Computed values

Q: What does DFT (LDA) give for V₆Mn₄CoPd (I4/mmm, tetragonal)?
A: The net spin moment is 0.1 μB/atom.

Q: What does PET-OMat-S (machine-learned potential) give for Sc₅FeSe₆ (P3̄1m, trigonal) (remark: not the ground state)?
A: The Hill shear modulus is 36.25 GPa, the Hill Young's modulus EH is 93.42 GPa, the C11 is 101.9 GPa, the C12 is 41.48 GPa, the C13 is 66.15 GPa and the C33 is 132.2 GPa.

Task: estimate the DFT (LDA) result for Mg₂SiGeO₆ (R3, rhombohedral).
Answer: atomic volume 9 Å³/atom

Task: estimate the r2SCAN+D4 result for MgZnTe₂ (P4̄m2, tetragonal) (-2.25% (001) biaxial strain, out-of-plane dimension fixed).
Answer: elastic strain energy 9.717 meV per atom and mean in-plane normal stress in the tension-positive convention -2.364 GPa

Q: What does MGGAC give for HfZrTi₂S₈ (P3m1, trigonal) (uniaxial strain ε = -2% along [112̄0])?
A: The calculated bandgap is 0.7 eV.

Task: estimate the DFT-PBEsol result for NaBaAlH₆ (F4̄3m, cubic).
Answer: conduction-band effective mass 0.41 m_0

Task: estimate the HSE06+D3 result for ZrS₃ (zirconium trisulphide) (P2₁/m, monoclinic).
Answer: atomic volume 21 Å³/atom

Task: estimate the hybrid DFT (HSE06) result for Rh₂AgIn (P4/mmm, tetragonal) (remark: without LO-TO splitting).
Answer: maximum zone-center phonon frequency (no LO-TO splitting) 199 cm^-1